Computed values

| crystal | symmetry | functional | remark | calculated band gap Eg [eV] |
|---|---|---|---|---|
| Y2NiSn6 | Cmmm | DFT (r2SCAN) | - | 0.00 |
| LiSrGdTe3 | Cmcm | r2SCAN+rVV10 | - | 1.30 |
| Li2BaSbH | Cmcm | hybrid DFT (HSE06) | - | 1.26 |
| SrScAu2Ga2 | P-3m1 | DFT (r2SCAN) | - | 0.00 |
| Ag3RuCl7 | Cm | r2SCAN+rVV10 | - | 0.00 |
| TaNi2Pt5 | Pbam | DFT (r2SCAN) | - | 0.00 |
| Li5PtO5 | C2/m | hybrid DFT (HSE06) | - | 0.00 |
| SrCu9Si4 | I4/mcm | DFT (r2SCAN) | - | 0.00 |
| ordered Mg0.5Zn0.5Ga3 | P4/mmm | DFT (r2SCAN) | - | 0.00 |
| Ba8RhAu2In | P2/m | DFT (r2SCAN) | - | 0.00 |
| TlTi2Cl8 | P-1 | r2SCAN+U+rVV10 | - | 0.00 |
| YBiTeO6 | P-31c | hybrid DFT (HSE06) | - | 3.46 |
| TbTmO2(OH)2 | Pm | hybrid DFT (HSE06) | 4f levels left out | 5.66 |
| CaSn4Se5 | Immm | r2SCAN+rVV10 | - | 0.14 |
| Rb2PaU2Se6 | C2/m | hybrid DFT (HSE06) | - | 0.99 |
| CrO(PO4) | Pnma | hybrid DFT (HSE06) | - | 3.20 |
| Ba3RuN3 | P63/m | hybrid DFT (HSE06) | - | 0.34 |
| K3ScZr2S6 | C2/m | hybrid DFT (HSE06) | - | 0.00 |
| CrMnCo4 | C2/m | DFT (r2SCAN) | - | 0.00 |
| Na6VO5Br | F-43m | hybrid DFT (HSE06) | - | 4.12 |
| LiScTeSe | P3m1 | hybrid DFT (HSE06) | - | 1.82 |
| Rb2PdI2Br4 | I4/mmm | hybrid DFT (HSE06) | - | 1.05 |
| CsLiSiAs2 | Cmme | hybrid DFT (HSE06) | - | 1.51 |
| K2TiS3 | C2/c | hybrid DFT (HSE06) | - | 2.12 |